Simulation summary

| Formula | Space group | Method | Remark | Electron band mass [mₑ] |
|---|---|---|---|---|
| CaCdZn2Te4 | R3m | r2SCAN | - | 0.13 |
| AsSI (arsenic sulfoiodide) | P2₁/m | r²SCAN+D3(BJ) | - | 0.27 |
| SnGe₂STe₂ | P3m1 | rSCAN | - | 0.24 |
| GaInB₃As₅ | Cm | LDA | doubtful: the gap is so narrow that the bands may be inverted | 0.35 |
| K₂TeBr₄I₂ | C2/m | PBEsol | - | 0.52 |
| CaCsBr₂Cl | Cmmm | PBEsol | - | 0.45 |
| InHgNaBr₆ | P312 | PBEsol+D3(BJ) | - | 0.30 |
| CsHI₂ | C2/c | rVV10 | - | 0.35 |
| Ca2MgTeS2 | C2/c | EV93 | doubtful | 0.48 |
| Mg2TeO5 | Cmcm | r²SCAN+D3(BJ)-ATM | - | 0.47 |
| CuAgF₆ | P312 | r2SCAN | - | 1.62 |
| HgCd₂Mg₃S₆ | P3m1 | r2SCAN | - | 0.22 |